DFT results

Calculations on interstitial boron in orthorhombic Zr₂TiN [Immm, #71] with r2SCAN meta-GGA yield a B binding energy (one added atom) of 0.78 eV, a volume change on inserting one B atom of 7.2 Å3 and a change in the cell's net magnetic moment due to a single boron interstitial of 0.00 μ_B.
Calculations on orthorhombic CaYCu (010) [Cmcm, #63] with r2SCAN+rVV10 yield an E_vac − EF of 2.73 eV.
Calculations on tetragonal Mn₁₂Ge₅ [I4/m, #87] with r2SCAN meta-GGA yield an enthalpy of formation of -0.10 eV/atom.
With r2SCAN, against HSE06's band edges, we obtain for interstitial fluorine in monoclinic ordered Sc₀.₂₅Al₀.₇₅N [Cm, #8] a donor energy level below the bottom of the conduction band of 3.58 eV, an acceptor energy level EA measured from the top of the valence band of 1.59 eV and an ionization energy of the deepest defect level, measured from the nearer band edge of 1.59 eV.
With r2SCAN meta-GGA, we obtain for tetragonal ScTiN₂ (110) [P4/mmm, #123] an E_surf of 1.30 J/m^2.
Calculations on the (201) surface of Hf5TaGe4 [P4/m] with r2SCAN meta-GGA yield an E_surf of 1.97 J/m^2.
Calculations on BiCd4O(BO3)3 [Cm] with HSE06 hybrid DFT yield a theoretical direct band gap of 4.20 eV.
Calculations on tetragonal Ga₂SiTe [I4̄2d, #122] with derived from a search for surface states (r2SCAN) yield a bulk bandgap retention at the surface with a semilocal functional of 75 %.
With r2SCAN+rVV10, we obtain for the (120) surface of ZnF2 [Pbcn] an E_surf of 0.83 J/m^2.
With r2SCANh, we obtain for Sc3AgN [I4/mcm] an enthalpy of formation of -1.03 eV/atom.
Calculations on olivine LiCoAsO₄ with r2SCAN+U yield a crystallographic density Dx of 4.45 g/cm^3 and an energy above the convex hull of competing phases of 6 meV per atom.
Calculations on interstitial hydrogen in orthorhombic NaBaSn [Imm2, #44] with the study of a defect (r2SCAN, against HSE06's band edges) yield a defect formation energy (DFE) with EF at the center of the band gap, under defect-favoring growth conditions of 0.34 eV.
With r2SCAN+rVV10, we obtain for monoclinic AgZnInSe₃ [Cm, #8] a magnetic moment of 0.00 μB per atom.
Calculations on monoclinic Mn₂Pd₅Au₅ (311) [C2/m, #12] with r2SCAN+rVV10 yield an E_surf of 1.57 J/m^2.
Calculations on orthorhombic Pd₂Se [Pnma, #62] with r2SCAN meta-GGA yield a bulk modulus B0 of 110 GPa.
With r2SCAN+rVV10, we obtain for monoclinic BeAl₂SiN₄ [Pc, #7] a cell volume per atom of 9.3 Å^3/atom.
With r2SCAN+U, we obtain for LiNiBO3 [P-6] (remark: the magnetic order is undecided) a magnetic moment of 0.11 μB per atom.
With G0W0 from HSE06, we obtain for tetragonal PbS₂ [P4₂/nmc, #137] (start: HSE06) a minimum direct energy gap Eg from HSE06-based G₀W₀ of 0.84 eV and an excess of the smallest direct quasiparticle bandgap over the fundamental one in one-shot GW from HSE06 of 0.00 eV.
With r2SCAN meta-GGA, we obtain for triclinic Mg₄HfN₄ [P1̄, #2] a cell volume per atom of 12.7 Å^3/atom.
Calculations on CuGa2AsTe2 [Cc] with HSE06 hybrid DFT yield a magnetic moment of 0.00 μB per atom.
Calculations on Hf3Ti2Al3 [P63/mcm] with r2SCAN meta-GGA yield a bulk modulus B0 of 120 GPa.
With rev-vdW-DF2, we obtain for 1T-CrTe2 [P-3m1] a crystallographic density Dx of 6.71 g/cm^3, an energy above the convex hull of competing phases of -18 meV per atom and an electronic density of states at the Fermi level N(EF) of 0.51 per eV per atom.
With r2SCAN meta-GGA, we obtain for triclinic Zr₇Ta₉C₁₆ [P1̄, #2] a cell volume per atom of 11.9 Å^3/atom.
With r2SCAN, against HSE06's band edges, we obtain for As on Si's site in SiO2 [Pm-3m] a donor energy level below the bottom of the conduction band of 3.73 eV, an acceptor energy level EA measured from the top of the valence band of 4.11 eV and an ionization energy of the deepest defect level, measured from the nearer band edge of 3.64 eV.
With r2SCAN meta-GGA, we obtain for tetragonal NaCeMo₂O₈ (001) [I4̄, #82] (remark: may be polar) an E_surf of 0.71 J/m^2.
Calculations on monoclinic Cu₂MgSiTe₃Se [Cm, #8] with r2SCAN+rVV10 yield a shear modulus of 23 GPa and a Young's modulus of elasticity of 61 GPa.
With r2SCAN meta-GGA, we obtain for a neutral nitrogen vacancy in orthorhombic CaHo₂ZrN₄ [Fmm2, #42] (remark: 4f moments left out) a change in total supercell magnetisation on introducing a vacancy of 0.00 μ_B.
With r2SCAN+rVV10, against HSE06's band edges, we obtain for substitutional vanadium on the silicon site in orthorhombic SiSe₂ [Ibam, #72] a donor energy level below the bottom of the conduction band of 2.40 eV, an acceptor energy level EA measured from the top of the valence band of 1.74 eV and an ionization energy of the deepest defect level, measured from the nearer band edge of 0.88 eV.
Calculations on cubic LiMg₂Zn [Fm3̄m, #225] with r2SCAN meta-GGA yield a shear modulus of 37 GPa and a Young's modulus of elasticity of 86 GPa.
Calculations on orthorhombic CuIn₃P₂Te₂ [Fmm2, #42] with r2SCAN meta-GGA yield a cell volume per atom of 27.9 Å^3/atom.
Calculations on cubic Ru₁₆AgSi₁₅ [Fm3̄m, #225] with r2SCAN meta-GGA yield a magnetic moment of 0.00 μB per atom.
Calculations on hexagonal Er₂MnIr₃ [P6₃/mmc, #194] with r2SCAN meta-GGA (remark: 4f moments left out) yield a magnetic moment of 0.00 μB per atom.